With DFT (PBEsol), we obtain for (Pb, H) co-doped anatase TiO₂ (1 Pb_Ti + 2 H_i in 8 f.u.) (lowest-energy arrangement identified, zero stress, space group P2, ideal anatase setting with a ≤ b, monodomain, clamped (constant-strain) response at 0 K) (remark: the same calculation in r2SCAN+rVV10 missed its lab check) a dielectric constant along b between fields of ±1 MV/cm of 37.9, a polarisation response to a 1 MV/cm field along b, in the less polarisable sense of 3.25 μC/cm2, a b-axis energy storage density (ESD) at 1 MV/cm in the stiffer sense of 1.62 J/cm³, a field-induced polarization at 1 MV/cm along b in the softer sense of 3.28 μC/cm2 and a stored energy density at 1 MV/cm along the b axis for the softer field polarity of 1.63 J/cm³.
With DFT-LDA, we obtain for an anatase cell of 8 TiO₂ units in which magnesium replaces 1 of the titanium atoms and fluorine replaces 2 of the oxygen atoms (Cm symmetry, lowest in energy of the configurations tested, zero-stress cell, axes as in ideal anatase (a ≤ b), single domain at constant strain and 0 K) (remark: the same calculation in r2SCAN+rVV10 missed its lab check) a ΔD/(ε0 ΔE) along a between E = ±1 MV/cm of 48.1, an electric-field-induced polarisation at 1 MV/cm along the stiffer of the ±a directions of 4.13 μC/cm2, an a-axis stored energy density U at 1 MV/cm for the stiffer polarity of 2.04 J/cm³, an electric-field-induced polarisation at 1 MV/cm along the softer of the ±a directions of 4.21 μC/cm2 and an energy storage density at 1 MV/cm along the a axis, in the softer sense of 2.10 J/cm³.